Computed values

## CsKGaInCl6 (space group R3)
PBE0 results
calculated VBM–CBM gap: 3.26 eV

## SrTiV2O8 (space group P-3m1)
r²SCAN results
calculated VBM–CBM gap: 2.67 eV

## GaBNAs (space group Amm2, No. 38), at the lattice parameters of AlBNAs
optB88-vdW results
calculated VBM–CBM gap: 1.44 eV

## LuYO₂H₂ (space group P4̄m2, No. 115), at the lattice parameters of LaYO₂H₂
HSE results
calculated VBM–CBM gap: 4.62 eV